Simulation summary

trigonal HgGeSe (P3m1) by GW (G0W0@HSE06) → calculated band gap 0.77 eV